vdW-DF-C09 run on tetragonal RhRu2Al3 [P4/mmm] finished: DOS near E_F (about ±0.2 eV) = 0.617 states/eV per atom